First-principles data

YGe/c-BN(001) Schottky contact | r²SCAN with HSE06 band edges (remark: this method failed its lab check) | barrier height ΦBn 3.71 eV | barrier height ΦBp 2.07 eV